Simulation summary

finite-field PBEsol predicts that those unreacted O-H bonds that were held in place (19 per cell) around the step O-MoF5* + H2O → O-MoF4(OH)* + HF (earlier: MoF6 binds at O-H and loses F as HF) on hydroxylated α-Al2O3(0001), with 15.3 bridging OH per nm² (1.4 nm² cell) (remark: not checked against measurements; the product may have lower forms; each bond is taken as a local mode) has a total infrared stretching intensity after the reaction step, polarised perpendicular to the surface of 284 km/mol.